Computed values

| Crystal | Space group | Case | Method | Result |
|---|---|---|---|---|
| Ni6Au2Cu2In5 | P3m1 | platinum on the nickel site (Pt_Ni) (site 2 of 6), sublattice concentration 1/18 | DFT (r2SCAN) | ΔE_sub -0.96 eV |
| Sr3Mg2 | P4/mmm | - | DFT (r2SCAN) | DOS within ~0.4 eV of E_F 0.954 states/eV per atom |